Computed values

| Formula | Case | Method | Remark | Mixing energy relative to isostructural NbSnPtS$_6$ and NbSnPtSe$_6$ sheets [meV per atom] |
|---|---|---|---|---|
| NbSnPtSe$_2$S$_4$ | sheet | LDA | doubtful: it includes the strain energy of another functional's geometry | 10.52 |
| NbSnPtSe$_5$S | sheet | PET-MAD-S 1.6 (machine-learned potential) | - | -4.114 |